{"formula": "wurtzite AlN with 4.17% Hf on the cation sublattice and 4.17% C on the anion sublattice", "case": "stress-free, one quasi-random Al46Hf2C2N46 cell", "xc": "r2SCAN+rVV10", "ρ [g/cm3]": 3.704, "effective frequency of polar phonons polarised perpendicular to c [1/cm]": 668, "effective frequency of polar phonons polarised along c [1/cm]": 545}
{"formula": "SiO2 in the amorphous state", "case": "reaction Si-O + HBr → Si-Br + H-O of one molecule with one Si-O bond, at one 1.62 Å bond picked as typical, with the attacked Si bonded to 4 O, and the leaving O to 2 Si at an angle of 128° to the bond", "xc": "r2SCAN on r2SCAN+rVV10 geometries", "remark": "the same calculation in r2SCAN+rVV10 missed its lab check on reaction energies; a learned potential made the glass", "energy of reaction from the separated gas molecule and glass, negative when energetically favored [eV]": 1.56}
{"formula": "Cu", "sg": "Fm-3m", "case": "Si on Cu's site next to a vacancy of Cu, in the lowest form on its migration path", "xc": "RPBE", "remark": "a rival form or path lies close; the same calculation in PBEsol missed its lab check", "P_min, lowest principal value of the elastic dipole tensor P_ij (P > 0 for expansion) [eV]": -3.9, "median of the three elastic dipole tensor eigenvalues (positive when the crystal tends to expand) [eV]": -3.4, "maximum eigenvalue of the elastic dipole tensor P_ij (positive = expansive) [eV]": -2.6}
{"formula": "gas-phase ion-pair formation e⁻ + MoCp2F → MoCpF⁺ + Cp⁻ + e⁻", "xc": "B2GP-PLYP-D3(BJ)//ωB97X-D3(BJ)", "remark": "not checked against measurements", "0 K thermochemical threshold energy [eV]": 8.41}
{"formula": "Pca2_1 Hf0.5Zr0.5O2(111) ferroelectric capacitor with Au(111) electrodes under short-circuit boundary conditions", "case": "6 cation planes thick, ordered alloy, fcc Au strained to fit the film, abrupt single-domain model, polarization counted from cubic fluorite, at the interface that the polarization points toward", "xc": "r2SCAN+rVV10", "remark": "not checked against measurements; the electrode is strained by up to 7.2%; an electrode reconstructed", "distance between the film's outermost cation plane and the first electrode plane [Å]": 3.24, "buckling of the first electrode layer [Å]": 1.32, "Bader charge summed over the near half of the electrode, per interface area [e/nm²]": -1.18, "mean Bader charge q_Bader of the film's outermost O [e]": -1.30, "largest outward offset of the film's O from its terminal cation layer [Å]": 0.87}
{"formula": "gaseous NbI3", "xc": "ωB97M-V//PBE0-D3(BJ)", "ground-state 2S+1": 3}
{"formula": "beta-N4Si3", "case": "H interstitial, charge -1, atom: Si with 1 H at 1.59 Å and 4 N at 1.74 to 1.85 Å, 1.6 Å from the defect", "xc": "HSE06 ΔSCF on r2SCAN geometries", "remark": "such values missed their lab check; the frozen core may make Si's shifts 10 to 20% too large", "Si 2p core-level shift relative to the perfect crystal [eV]": -1.05}
{"formula": "gaseous tetrakis(tert-butoxo)tin (Sn(OtBu)4)", "case": "Sn atom (bonded to 4 O), isolated molecule", "xc": "HSE06 ΔSCF on r2SCAN+rVV10 geometries", "remark": "its calibration, in a metal, may not carry over", "Sn 3d5/2 BE (vs. E_vac, one-point calibration to experiment) [eV]": 492.37}
{"formula": "acetylacetone (enol) adsorbed on bare bixbyite Y2O3(111)", "case": "coverage 0.52 per nm², reacted: split into C5H7O2 (on Y) and H (on O), 1 O-H bond opened", "xc": "r2SCAN+rVV10", "remark": "other products may be lower", "reactive adsorption energy relative to the gas-phase molecule (negative = exothermic) [eV]": -3.44}
{"formula": "Al0.75Sc0.25N, layered hexagonal, buckling suppressed by constraint, La dopant on 8.33% of cation sites", "case": "clamped to the wurtzite phase's (0001) plane at +2% biaxial strain, one quasi-random Al32Sc12La4N48 cell", "xc": "r2SCAN+rVV10", "average Bader charge of Al [e]": 2.50, "average Bader charge of La [e]": 1.75, "average Bader charge of Sc [e]": 1.87, "average Bader charge of N [e]": -2.28}
{"formula": "the reaction H2* → 2 H* on Al/Sc-terminated Al3Sc(111)", "xc": "r2SCAN+rVV10//rev-vdW-DF2", "remark": "the same calculation in rev-vdW-DF2 missed its lab check; DFT didn't follow the whole path", "activation barrier relative to the adsorbed reactant [eV]": 0.43, "apparent activation energy relative to the gas-phase reactant [eV]": 0.13}
{"formula": "oxygen–sodium neutral-atom pair in isolation", "case": "lowest electronic state found, head-on collision, by centre-of-mass energy", "xc": "scalar-relativistic Hartree-Fock", "remark": "not checked against measurements", "closest-approach distance at 1000 eV [Å]": 0.293, "closest-approach distance at 3000 eV [Å]": 0.1642}